| Compound | Space group | Functional | Enthalpy of formation [eV atom⁻¹] |
|---|---|---|---|
| TiMnRh2 | P4/mmm | r²SCAN | -0.74 |
| TlPu2I6 | P-31m | r2SCAN+U | -1.35 |
| La3RhZn | C2/m | r²SCAN | -0.46 |
| NiInIO$_{6}$ | #102 | r²SCAN | -0.94 |